Computed values

formula & system & theory & remark & net Bader charge of the core-ionized oxygen atom, core-hole charge included [e] \\
\hline
OH-terminated m-HfO2(-111) (terminal OH: 2.3 nm⁻², bridging OH: 2.3 nm⁻²) & surface O atom (bonded to 3 Hf, and to Co of the adsorbate; 1.3 Å below the adsorbate-free surface's top heavy atom) beside the adsorbed product of the step O-H* + CoCp2 → O-Co(C5H5)* + CpH, at a coverage of 0.76/nm² & r2SCAN on r2SCAN+rVV10 geometries & the product may have lower forms; less sure, as electrons probably drifted into a level that the hole pulls down & -0.82 \\